Calculated properties

one-shot HSE06 on r2SCAN+rVV10 orbitals and geometries predicts that the 5-cation-layer free-standing (111) slab of cubic P$\bar{4}$3m HfO$_2$ (with 1 adsorbed HF per face in a 44 Å² surface unit cell) (remark: not checked against measurements; the film left that phase as it relaxed, and what it became depends on the search) has a slab energy in excess of the bulk crystal and free HF at 0 K, divided by the total area of both surfaces of 0.260 J/m^2 and an E$_{form}$ from bulk monoclinic P21/c and free molecular HF at 0 K of 256.7 meV per cation.
PBEsol on r2SCAN+rVV10 geometries predicts that an m-ZrO$_2$ (111) slab in vacuum (P21/c, 2 cation layers) (relaxed in-plane lattice parameters, as-cut surface areas, clean surfaces) (remark: not checked against measurements; the film left that phase as it relaxed, and what it became depends on the search) has a slab energy in excess of the bulk crystal divided by the total area of both surfaces of 0.821 J/m^2, a relative energy with the bulk monoclinic (P21/c) phase set to zero of 633.0 meV per cation and an abs(E$_{vac}$(top face) − E$_{vac}$(bottom face)) of 0.00 eV.
one-shot HSE06 on r2SCAN+rVV10 orbitals and geometries gives a free-standing (001) film of 7 cation layers cut from polar orthorhombic (Pca21) Hf0.5Zr0.5O2 (polar axis c, Hf and Zr in alternate planes, bare, faces named by its polarization as cut) (remark: not checked against measurements; the film left that phase as it relaxed, and what it became depends on the search) a slab energy in excess of the bulk crystal divided by the total area of both surfaces of 1.457 J/m^2 and a relative energy with the bulk monoclinic (P21/c) phase set to zero of 410.3 meV per cation.